DFT results

Calculations on the reaction Si-H* + Hf(NMe2)4 → Si-Hf(NMe2)3* + HNMe2 (Hf(NMe2)4 = tetrakis(dimethylamido)hafnium) on H/4H-SiC(0001) (one H on every first-layer Si) (0.98 nm² periodic slab model) with HSE06-D3(BJ)//r2SCAN+rVV10 (remark: r2SCAN+rVV10 missed its lab check on barriers; from a constrained structure, not a true saddle; on the hexagonally stacked one of this polytype's two terraces) yield an activation barrier relative to the adsorbed state of 0.80 eV and a transition-state energy relative to the separated reactants of 0.00 eV. Calculations on the reaction C3H9Si* + H2 → C3H10Si + H* at a full inhibitor layer of (dimethylamino)trimethylsilane (bound by SiMe3(NMe2) + H* → SiC3H9* + C2H7N; 2.7 per nm²) on amorphous WO3 surface bearing 4.1 OH groups per square nanometer, a model of the native oxide on W metal (1.46 nm² periodic slab model) with r2SCAN+rVV10 (remark: this method missed its lab check on layers' densities and losses; a higher saddle may lie on the way; one patch of a glass that a learned potential made) yield an activation barrier relative to the adsorbed state of 2.31 eV and a transition-state energy relative to the separated reactants of 2.24 eV. Calculations on the etch step (*O)2SiF2 + CF2(g) → (*O)SiF2-CF2-*O (CF2 inserting into the Si-O back bond) on α-quartz SiO2(0001) with 9.7 geminal silanols per nm² (1.44 nm² cell) with HSE06-D3(BJ)//r2SCAN+rVV10 (remark: r2SCAN+rVV10 missed its lab check on barriers; a higher saddle may lie on the way) yield an E_a (from the adsorbed state) of 1.25 eV, a transition-state energy relative to the separated reactants of 0.81 eV and a reverse barrier of 1.11 eV. With r2SCAN+rVV10, we obtain for the etch step (*Ge)2SiCl2 + Cl2(g) → (*Ge)SiCl3 + *GeCl (Cl2 breaking the Si-Ge back bond; once the site has reacted with 1 Cl2; Ge in place of two of the site's Si neighbours) on mono-Cl-terminated Si(100)-(2×1) (one Cl bonded to each dimer atom) (in-plane supercell area: 1.18 nm2) (remark: this method missed its lab check on barriers; a lower path may exist; includes the strain of a crowded layer) an E_a from the adsorbed state of 0.53 eV, a transition-state energy relative to the separated reactants of 0.36 eV, a reverse barrier of 2.95 eV and a largest cumulative energy rise between any state and a later one on the reaction pathway of 0.53 eV. Calculations on the ligand transfer O* + SO2Cl2 → O-SO2Cl* + Cl*, which hands Cl to a top Al atom (originally bonded to 3 O) on bare amorphous Al2O3 (1.11 nm² cell) with rev-vdW-DF2//r2SCAN+rVV10 (remark: not checked against measurements; a higher saddle may lie on the way; one patch of a glass that a learned potential made) yield an E_a from the adsorbed state of 0.59 eV, a transition-state energy relative to the separated reactants of -0.16 eV, a reverse barrier of 2.14 eV and a largest cumulative energy rise between any state and a later one on the reaction pathway of 0.59 eV. Calculations on the ligand transfer F* + SiCl4 → Cl* + SiFCl3, which hands Cl to a top Zn atom (originally bonded to 4 F and 1 O) on fluorinated wurtzite ZnO (10-10) surface with an F coverage of 11.9 nm⁻² (in-plane supercell area: 1.34 nm2) with r2SCAN+rVV10 (remark: this method missed its lab check on barriers; the surface is metastable, as it has a lower form) yield an E_a from the adsorbed state of 0.56 eV, a transition-state energy relative to the separated reactants of 0.02 eV, a reverse activation barrier relative to the adsorbed products of 1.56 eV and a highest overall barrier between any state and a later state, with the desorption step counted of 0.56 eV. Calculations on the ligand transfer O* + TiF4 → O-TiF3* + F*, which hands F to a top Hf atom (originally bonded to 5 O) on bare amorphous HfO2 (1.19 nm² cell) with rev-vdW-DF2//r2SCAN+rVV10 (remark: not checked against measurements; a higher saddle may lie on the way; a ligand has nearly transferred in the adsorbed state; one patch of a glass that a learned potential made) yield an E_a from the adsorbed state of 0.89 eV. Calculations on the reaction H* + H* → H2(g) (recombinative desorption) at neighbouring atoms of two dimers in one row (Si-H and Si-H) on otherwise clean silicon(001)-2×1 with one gallium atom in the nearest like top site not bonded to the site (2.36 nm² simulation cell) with RPBE//r2SCAN+rVV10 (remark: r2SCAN+rVV10 missed its lab check on barriers; a bare dimer is flat rather than buckled in some state) yield an activation barrier of 2.04 eV and an E_a,rev (from adsorbed products) of 0.10 eV. Calculations on the reaction O-H* + MoO2Cl2 → O-MoO2Cl* + HCl (first ligand exchange) on hydroxylated monoclinic ZrO2(-111) surface with a bridging OH density of 4.5 nm⁻² (1.33 nm² simulation cell) with ωB97M-V//r2SCAN+rVV10 (remark: r2SCAN+rVV10 missed its lab check on barriers) yield an E_a from the adsorbed state of 0.89 eV, a transition-state energy relative to the separated reactants of -1.83 eV, an E_a,rev (from adsorbed products) of 0.45 eV and an energetic span δE, max(E_j − E_i) with state j after state i, desorption included of 0.89 eV. Calculations on the etch step (*N)2(*NH)Si(CF3) + HF(g) → (*N)2SiF(CF3) + *NH2 (HF breaking the Si-N back bond (to *NH)) on β-Si3N4(0001) (NH2: 6.0 nm⁻², NH: 6.0 nm⁻²) (lateral cell size: 1.50 nm²) with HSE06-D3(BJ)//r2SCAN+rVV10 with a ωB97M-V cluster correction (remark: r2SCAN+rVV10 missed its lab check on barriers; a higher saddle may lie on the way) yield an E_a (from the adsorbed state) of 1.98 eV, a transition-state energy relative to the separated reactants of 1.35 eV and a reverse activation barrier measured from an intermediate state of 0.53 eV. Calculations on the reaction C4H9S* → C4H8 + SH* at a full inhibitor layer of butanethiol (bound by BuSH → C4H9S* + ½ H2; 5.7 per nm²) on bare Ru(0001) (1.57 nm² cell) with optB88-vdW//r2SCAN+rVV10 (remark: r2SCAN+rVV10 missed its lab check on layers' densities and losses; a lower path may exist) yield an activation energy of 1.60 eV. With RPBE//r2SCAN+rVV10, we obtain for the reaction CH3* + H* → CH4(g) (recombinative desorption) at the two atoms of one dimer (Ge-CH3 and Ge-H) on otherwise H-terminated Ge(001)-(2×1) (2.56 nm² simulation cell) (remark: r2SCAN+rVV10 missed its lab check on barriers) an activation barrier of 2.20 eV and an E_a,rev (from adsorbed products) of 1.75 eV.